Calculated properties

| Formula | Case | Theory | Remark | Result |
|---|---|---|---|---|
| bare Cu(111) | reaction CoCp(CO)2 → Co(C5H5)(CO)* + CO* (CoCp(CO)2 = dicarbonyl(cyclopentadienyl)cobalt) at a full inhibitor layer of acetylacetone (enol) (bound by Hacac → C5H7O2* + ½ H2; 2.7 per nm²), less one molecule per cell,, 1.48 nm² cell | optB88-vdW//r²SCAN+rVV10 | not checked against measurements; the inhibitors move aside, over an unknown barrier | reaction energy from the separated reactants to the adsorbed products -1.04 eV |
| amorphous HfO2 with 6.7 OH per 100 Å² of surface | H2O adsorbed on a full inhibitor layer of 1-hexyne (bound by BuCCH + OH* → C6H9* + H2O; 5.0 per nm²), surface cell area 1.19 nm², p = 10 Pa | transition-state theory on HSE06-D3(BJ)//r²SCAN+rVV10 | r2SCAN+rVV10 missed its lab check on layers' densities and losses; one patch of a glass that a learned potential made; the reference surface relaxed to a lower form | log10(equilibrium coverage) of the molecularly adsorbed species at 250 °C, as a fraction of sites and with reactions neglected -5.0 |
| bare Ru(0001) | bis(ethylcyclopentadienyl)ruthenium adsorbed on a full inhibitor layer of chlorotrimethylsilane (bound by SiMe3Cl → SiC3H8Cl* + ½ H2; 2.5 per nm²), less one molecule per cell,, 1.57 nm² cell | rev-vdW-DF2//r²SCAN+rVV10 | not checked against measurements; a better pose may have been missed; includes a rearrangement of the surface; the inhibitors move aside, over an unknown barrier | molecular E_ads, negative for exothermic adsorption -0.29 eV |
| pristine cubic TaN(100), distorted | reaction RuCpEt(CO)2 → C9H9O2Ru* + H* (by C-H scission, with the H going to the surface's N; RuCpEt(CO)2 = dicarbonyl(cyclopentadienyl)(ethyl)ruthenium), 1.54 nm² supercell | r²SCAN+rVV10 | a structure isn't fully relaxed; the ideal slab's distortion is peculiar to this cell | Bader partial charge on the reacting Ta atom in the transition-state structure 2.04 e; Bader partial charge on the reacting N atom in the transition-state structure -1.69 e; Bader partial charge on the reacting C atom in the transition-state structure -0.39 e; Bader partial charge on the reacting H atom in the transition-state structure 0.34 e |
| OH-terminated α-cristobalite SiO2(101) (single silanols, 4.9 OH/nm²) | reaction O-H* + Ru(PhEt)(Et-chd) → O-Ru(Et-chd)(PhEt·H)* (Ru(PhEt)(Et-chd) = (1-ethyl-1,4-cyclohexadiene)(ethylbenzene)ruthenium), surface cell area 1.63 nm², p = 10 Pa | transition-state theory on r²SCAN+rVV10 | this method missed its lab check on sticking probabilities; a lower path may exist; with estimated vibrations | log10(A / s⁻¹) for the reaction from the adsorbed state at 250 °C 12.5; log k (base 10, k in s⁻¹) for the surface reaction from the adsorbed state at 250 °C -4.6 |
| clean (100) surface of TiN | reaction [C4H9S]* + GaMe3 → Me* + [C4H9S]GaMe2 (GaMe3 = trimethylgallium) at a full inhibitor layer of butanethiol (bound by BuSH → C4H9S* + ½ H2; 5.6 per nm²), less one molecule per cell,, 1.78 nm² supercell | rev-vdW-DF2//r²SCAN+rVV10 | not checked against measurements; from a constrained structure, not a true saddle; the products lie above the transition state; the reference layer relaxed to a lower form; the top may be a constrained point on the way into the layer | apparent activation energy relative to the separated reactants 0.75 eV |
| amorphous Al2O3 with 7.2 OH per 100 Å² of surface | H2O adsorbed on a full inhibitor layer of butylphosphonic acid (bound by BuPO3H2 + OH* → PC4H10O3* + H2O; 5.4 per nm²), 1.11 nm² supercell | HSE06-D3(BJ)//r²SCAN+rVV10 | r2SCAN+rVV10 missed its lab check on layers' densities and losses; one patch of a glass that a learned potential made; the reference surface relaxed to a lower form; the slab has a lower form | molecular E_ads, negative for exothermic adsorption -0.35 eV |
| pristine W(110) | reaction [C4H9S]* + HfCp(OMe)3 → OMe* + [C4H9S]Hf(C5H5)(OMe)2 (HfCp(OMe)3 = (cyclopentadienyl)trimethoxohafnium) at a full inhibitor layer of butanethiol (bound by BuSH → C4H9S* + ½ H2; 6.1 per nm²), less one molecule per cell,, surface cell area 1.48 nm², p = 10 Pa | transition-state theory on r²SCAN+rVV10 | not checked against measurements; from a constrained structure, not a true saddle; the reference layer relaxed to a lower form; with estimated vibrations | log10(A / s⁻¹) for the reaction from the adsorbed state at 250 °C 7.1; log k (base 10, k in s⁻¹) for the surface reaction from the adsorbed state at 250 °C -24.7 |
| Si0.5Ge0.5(100), with OH on each dimer's Si and H on its Ge, on alternate sides of the row | inhibitor layer of (dimethylamino)trimethylsilane (bound by SiMe3(NMe2) + H* → SiC3H9* + C2H7N), 1.22 nm² cell | rev-vdW-DF2//r²SCAN+rVV10 | r2SCAN+rVV10 missed its lab check on layers' densities and losses | coverage at saturation, defined by site exhaustion or by further molecules gaining over 0.5 eV less than the first 3.3 molecules per nm² |
| amorphous Si3N4, surface groups: 4.3 NH2/nm² + 4.3 NH/nm² | bis(N,N'-diisopropylacetamidinato)cobalt adsorbed, 2.33 nm² supercell | transition-state theory on HSE06-D3(BJ)//r²SCAN+rVV10 | not checked against measurements; one patch of a glass that a learned potential made; the slab has a lower form | Arrhenius activation energy Ea,des for desorption of the intact molecule, T = 250 °C 1.29 eV; lg(k_des/s⁻¹), molecular desorption, T = 150 °C 4.0; lg(k_des/s⁻¹), molecular desorption, T = 250 °C 7.0; lg(k_des/s⁻¹), molecular desorption, T = 350 °C 8.9; lg(k_des/s⁻¹), molecular desorption, T = 450 °C 10.3 |
| Si(100)-(2×1), with one H on each dimer atom, carrying the product of Si-H* + Ru(C6H6)(chd) → Si-Ru(C6H6)(chd·H)* | reaction Ru(C6H6)(chd·H)* + H2 → RuH(C6H6)* + chd·H2, surface cell area 1.18 nm², p = 10 Pa | transition-state theory on optB88-vdW//r²SCAN+rVV10 | not checked against measurements; a higher saddle may lie on the way; a lower path may exist; the saddle covers only part of the step | log k (base 10, k in s⁻¹) for the surface reaction from the adsorbed state at 250 °C 2.6 |
| amorphous Ta2O5 with 4.7 OH per nm² after RuCpEt(CO)2 chemisorption by O-H* + RuCpEt(CO)2 → O-Ru(C5H5)(CO)2* + C2H6 | reaction Ru(C5H5)(CO)2* + H2 → RuH(C5H5)(CO)2* + H* (with that H on an atom that held the fragment, and then RuC7H6O2 leaves to the gas), surface cell area 1.27 nm², p = 10 Pa | transition-state theory on HSE06-D3(BJ)//r²SCAN+rVV10 | not checked against measurements; an upper limit; one patch of a glass that a learned potential made; the slab has a lower form | lg(r_net / s⁻¹) per site, competing pathways excluded, T = 150 °C -11.6; lg(r_net / s⁻¹) per site, competing pathways excluded, T = 250 °C -8.7; lg(r_net / s⁻¹) per site, competing pathways excluded, T = 350 °C -6.7; lg(r_net / s⁻¹) per site, competing pathways excluded, T = 450 °C -5.3 |